DFT results

Be3CdZn2Te6 (P3m1), Br substituting for Te (site 2 of 6), 1 in 24 / PET-OMat-S (machine-learned potential) / substitution energy 0.4 eV